First-principles data

Crystal; Symmetry; System; Method; Remark; Total-energy difference E − E(ordered Fmm2) [meV per atom]
Ag2SnSiTe4; C2, monoclinic; -; r2SCAN meta-GGA; doubtful: it includes the strain energy of another functional's geometry; 57.82
Ag2HgSiSe2Te2; Pm, monoclinic; -; TM; doubtful: it includes the strain energy of another functional's geometry; -4.667
Cu2HgSiSe2Te2; Ama2; -; PBEsol+D3; doubtful: it includes the strain energy of another functional's geometry; 32.62
In2Ga2Te3S; Cmmm, orthorhombic; -; DFT (PBEsol); -; -1.155
Ag2HgGeS2Te2; C2, monoclinic; -; DFT (PBEsol); -; -4.538
Li2HgSiS2Se2; C2, monoclinic; -; DFT (PBEsol); -; -1.318
PbHg3S2Se2; Pmm2, orthorhombic; Aem2 ordering; DFT-LDA; doubtful: it includes the strain energy of another functional's geometry; 3.654